At the LDA level, a sheet of BiSbTe3 shows a theoretical electronic band gap of 0.76 eV.